crystal  space group  method  volume per atom [Å^3/atom]
CdSnO$_{2}$  P2$_{1}$/m  DFT (LDA)  16.5